Ru7Ni [P-6m2] by DFT-PBEsol → density of states within about 0.2 eV of the Fermi level 1.102 states/eV per atom
In2AgNi2Pd [Cmmm] by LAK → density of states within about 0.2 eV of the Fermi level 0.530 states/eV per atom
Ni4La2Sb2CN [C2/m], uniaxial [010] strain of -1.5% by hybrid DFT (HSE06) → density of states within about 0.2 eV of the Fermi level 0.402 states/eV per atom, energy relative to the unstrained cell 1.416 meV/atom, uniaxial stress, positive in tension -1.782 GPa
Zn2CuCaSe4 [I-42m], uniaxial [110] strain of +1.2% by vdW-DF-C09 (remark: doubtful: the average over energy may be far from the value at the Fermi level itself, and can even change the other way) → density of states within about 0.2 eV of the Fermi level 0.968 states/eV per atom
RuScSr2O6 [P4/mmm] by optB86b-vdW+SOC → density of states within about 0.2 eV of the Fermi level 0.679 states/eV per atom
Ga4Co3Pt [R3] by DFT-PBEsol → density of states within about 0.2 eV of the Fermi level 0.801 states/eV per atom, spin polarisation near the Fermi level -11.66 %, largest spin moment on one atom 0.391 μB
MnNb8 [I4/mmm] by OFR2 → density of states within about 0.2 eV of the Fermi level 1.204 states/eV per atom
Zr2Co3Ni [R-3m] by mBEEF → density of states within about 0.2 eV of the Fermi level 1.222 states/eV per atom
AlPtW2Mo3Ti [Pm] by rMS-RPBEl → density of states within about 0.2 eV of the Fermi level 0.987 states/eV per atom
ZrS [P4/nmm] by vdW-DF3-opt2 → density of states within about 0.2 eV of the Fermi level 0.684 states/eV per atom, mean Fermi velocity 4.799 10⁵ m/s
NbBa2O4 [I4/mmm] by DFT (r2SCAN) → density of states within about 0.2 eV of the Fermi level 0.393 states/eV per atom
Cr4W4Ta [I4/mmm], pressurized to 9 GPa by DFT-PBEsol → density of states within about 0.2 eV of the Fermi level 0.550 states/eV per atom
Ta8Ru [I4/mmm], +1.5% biaxial strain in the (100) plane by DFT (r2SCAN) → density of states within about 0.2 eV of the Fermi level 0.932 states/eV per atom, energy relative to the unstrained cell 7.240 meV/atom, mean in-plane stress, positive in tension 4.223 GPa
LaPdIn2Si [I4mm], +5.4% shear strain between [001] and [100] by DFT (r2SCAN) → density of states within about 0.2 eV of the Fermi level 0.286 states/eV per atom, energy relative to the unstrained cell 8.993 meV/atom, shear stress 2.373 GPa
TiLa2N2Te2 [I4/mmm] by WC → density of states within about 0.2 eV of the Fermi level 0.048 states/eV per atom
AlIn2As2Sb [P-3m1] by DFT (r2SCAN) → density of states within about 0.2 eV of the Fermi level 0.408 states/eV per atom
Ga3Zn [Cmmm] by DFT (LDA) → density of states within about 0.2 eV of the Fermi level 0.330 states/eV per atom, mean Fermi velocity 12.81 10⁵ m/s
Cu3Zn4 [I4/mmm], uniaxial [110] strain of -3% by DFT-PBEsol → density of states within about 0.2 eV of the Fermi level 0.237 states/eV per atom, uniaxial stress, positive in tension -1.910 GPa
Ru4MoV5 [P4/mmm] by r2SCAN+rVV10 → density of states within about 0.2 eV of the Fermi level 1.131 states/eV per atom
Hg4SnSe5 [R-3m] by DFT-PBEsol (remark: doubtful) → density of states within about 0.2 eV of the Fermi level 0.286 states/eV per atom
Cu3SbS4 [P-43m], -1% isotropic strain within the (110) plane by WC → density of states within about 0.2 eV of the Fermi level 0.189 states/eV per atom
Co2FeNiS6 [R3] by DFT (LDA) → density of states within about 0.2 eV of the Fermi level 0.458 states/eV per atom
TaZrSTe3 [P3m1], +1.5% isotropic strain within the (0001) plane by r2SCAN+rVV10 → density of states within about 0.2 eV of the Fermi level 0.615 states/eV per atom
Cu5Ni [P2/m] by DFT-PBEsol → density of states within about 0.2 eV of the Fermi level 0.429 states/eV per atom
Nb7Ge [I4/mmm] by DFT-PBEsol → density of states within about 0.2 eV of the Fermi level 1.099 states/eV per atom
AgSbTe2 [Amm2], using the AuSbTe2 cell parameters by DFT (r2SCAN) → density of states within about 0.2 eV of the Fermi level 0.399 states/eV per atom, mean Fermi velocity 6.040 10⁵ m/s
ScTi2N [R-3m] by hybrid DFT (HSE06) → density of states within about 0.2 eV of the Fermi level 0.763 states/eV per atom, mean Fermi velocity 2.746 10⁵ m/s
Ni2Y2CGe2 [C2/m] by DFT (r2SCAN) → density of states within about 0.2 eV of the Fermi level 0.600 states/eV per atom
CoRh4Zr5 [P4/mmm] by DFT-PBEsol → density of states within about 0.2 eV of the Fermi level 0.960 states/eV per atom
NiPtSi2 [Pmc21], on the lattice of IrPtSi2 by DFT (r2SCAN) → density of states within about 0.2 eV of the Fermi level 0.271 states/eV per atom, shear modulus (Hill average) 70.17 GPa, Young's modulus (Hill average) 175.5 GPa, Poisson's ratio (Hill average) 0.251, longitudinal speed of sound in a polycrystal 4.898 km/s, transverse speed of sound in a polycrystal 2.825 km/s
GaAlCuY [Cmc21] by hybrid DFT (HSE06) → density of states within about 0.2 eV of the Fermi level 0.345 states/eV per atom, shear modulus (Hill average) 57.41 GPa, Young's modulus (Hill average) 140.9 GPa, Poisson's ratio (Hill average) 0.227, longitudinal speed of sound in a polycrystal 5.317 km/s, transverse speed of sound in a polycrystal 3.159 km/s
RuCrV2N4 [P3m1], uniaxial [1-100] strain of -1.2% by DFT (LDA) → density of states within about 0.2 eV of the Fermi level 0.615 states/eV per atom